[r2SCAN meta-GGA] Cu4GeSiTi3 (P-6, No. 174): cell volume per atom = 14 A^3/atom
[r2SCAN meta-GGA] ordered HgSe0.5S0.25Te0.25 (I-42m, No. 121): cell volume per atom = 30 A^3/atom